DFT-PBE gives SmSCl (Pmmn) (remark: 4f moments left out) a net moment of 0.0 μB per atom.
DFT-PBE predicts that Ba2MgBr6 (Fm-3m) has a net moment of 0.0 μB per atom.
r2SCAN+rVV10 predicts that Li<sub>2</sub>TiGeO<sub>5</sub> (P4/nmm) has a net moment of 0.0 μB per atom.
DFT-r2SCAN predicts that NiIrZnGa (R-3m) has a net moment of 0.0 μB per atom.
DFT-r2SCAN gives KCaNi<sub>2</sub>H<sub>6</sub> (Fm-3m) a net moment of 0.0 μB per atom.
DFT-r2SCAN gives cuprite-type gold(I) oxide a net moment of 0.0 μB per atom.
DFT-r2SCAN gives Os<sub>2</sub>MnGe (Fm-3m) a net moment of 0.0 μB per atom.
DFT-r2SCAN gives Ti<sub>3</sub>RuPd<sub>4</sub> (P4/mmm) a net moment of 0.0 μB per atom.
HSEsol predicts that Tl<sub>2</sub>ZnSnSe<sub>4</sub> (I-42m) has a net moment of 0.0 μB per atom.
r2SCAN+rVV10 predicts that KLi<sub>4</sub>Br<sub>5</sub> (R-3m) has a net moment of 0.0 μB per atom.
DFT-r2SCAN predicts that FeCoP (P-62m) (remark: the magnetic order is undecided) has a net moment of 0.7 μB per atom.
rev-vdW-DF2 gives TaOsSb (F-43m) a net moment of 0.0 μB per atom.
r2SCAN+rVV10 predicts that MnPa<sub>2</sub>O<sub>6</sub> (Immm) has a net moment of 0.0 μB per atom.
DFT-r2SCAN predicts that sodium orthotitanate (P-1) has a net moment of 0.0 μB per atom.
DFT-r2SCAN predicts that CuRhTeSe<sub>3</sub> (P-1) has a net moment of 0.0 μB per atom.
r2SCAN+rVV10 predicts that KCaNi<sub>4</sub>As<sub>4</sub> (P4/mmm) has a net moment of 0.0 μB per atom.